Calculated properties

## NiRhBO5 (space group P-1)
r2SCAN+U results
normalized volume derivative of the magnetic moment, (V/M)(dM/dV): 1.26
bulk modulus: 166 GPa

## La2YZrAs4 (space group P2/m)
r2SCAN+rVV10 results
theoretical energy band gap: 0.00 eV